Simulation summary

According to SOGGA, Sr<sub>3</sub>Ca<sub>3</sub>Sn<sub>2</sub>O (P3m1, no. 156) (m/n superlattice, m = 1, n = 1) has an average volume per atom of 28.3 Å3/atom.